Calculations on LaAuSe₂ in No. 7 with MACE-MPA-0+D3(BJ) (machine-learned potential) yield a lowest zone-center optical phonon frequency (negative if imaginary) of 16.52 1/cm.